Simulation summary

Q: What does r2SCAN give for a Zn atom (bonded to 4 O; 2.85 Å from the defect) at an O vacancy (charge 0; the missing O was bonded to 2 Ga and 1 Zn; nearest metals Ga at 1.4 Å, Ga at 1.5 Å, Zn at 2.8 Å, In at 2.9 Å and In at 3.4 Å) in amorphous InGaZnO4 (remark: such values missed their lab check; a learned potential made the glass; includes a lasting rearrangement of the glass)?
A: The C_Q (e²qQ/h) of ⁶⁷Zn is 16.1 MHz and the asymmetry ηQ of the quadrupole coupling tensor is 0.73.